Ca5LaN4 (No. 12), (010)-oriented surface, 3.6-Å-thick slab by DFT-HSE06 → work function 2.17 eV